Gd6IrAg2 (P-62m); DFT (r2SCAN); largest atomic moment 7.52 μB; magnetisation 2.32 T; size of the spin polarisation at Fermi level 62 %; lead of parallel spins over the best other order 43 meV per magnetic atom
Cs2MnF5 (C2); r2SCAN+U+rVV10 (remark: the magnetic order is undecided); largest atomic moment 3.28 μB; magnetisation 0.32 T; lead of parallel spins over the best other order 0.0 meV per magnetic atom
K4Cu4AlF15 (Pm); DFT (r2SCAN); largest atomic moment 0.74 μB; magnetisation 0.00 T; lead of parallel spins over the best other order -68 meV per magnetic atom
Ti5Mn2N2 (I4/mmm); DFT (r2SCAN) (remark: the magnetic order is undecided); largest atomic moment 0.90 μB; magnetisation 0.00 T; size of the spin polarisation at Fermi level 0.0 %
Ce2Co3Si5 (Ibam); DFT (r2SCAN) (remark: the magnetic order is undecided); largest atomic moment 0.79 μB; magnetisation 0.00 T; size of the spin polarisation at Fermi level 0.0 %; lead of parallel spins over the best other order 0.0 meV per magnetic atom
ZrTeI (R-3m); r2SCAN+rVV10; largest atomic moment 0.12 μB; magnetisation 0.03 T; size of the spin polarisation at Fermi level 11 %; lead of parallel spins over the best other order 1.8 meV per magnetic atom
La3BiFe4O12 (Pm); r2SCAN+U; largest atomic moment 3.93 μB; magnetisation 0.00 T; lead of parallel spins over the best other order -228 meV per magnetic atom
CdMnO2 (C2/m); r2SCAN+U; largest atomic moment 4.28 μB; magnetisation 0.00 T; lead of parallel spins over the best other order -20 meV per magnetic atom
Li2LaAs (Cmcm); DFT (r2SCAN); largest atomic moment 0.05 μB; magnetisation 0.05 T; size of the spin polarisation at Fermi level 12 %
CsCuF3 (C2/c); hybrid DFT (HSE06); largest atomic moment 0.80 μB; magnetisation 0.12 T; lead of parallel spins over the best other order 0.0 meV per magnetic atom
NaMnFeO3 (C222); r2SCAN+U; largest atomic moment 4.03 μB; magnetisation 0.00 T; lead of parallel spins over the best other order -228 meV per magnetic atom
VOF2 (P4mm); r2SCAN+rVV10; largest atomic moment 0.72 μB; magnetisation 0.00 T; lead of parallel spins over the best other order -31 meV per magnetic atom